Calculated properties

Crystal	Symmetry	Method	Average DOS within approximately ±0.2 eV of the Fermi level [states/eV per atom]	Shear modulus (VRH average) [GPa]	Isotropic Young's modulus in the Voigt–Reuss–Hill (VRH) scheme [GPa]	Single-crystal elastic constant C11 [GPa]	Single-crystal elastic constant C12 [GPa]	Single-crystal elastic constant C13 [GPa]
PbPtPO6	P312	PBEsol	0.713	47.27	119.3	254.5	131.9	42.25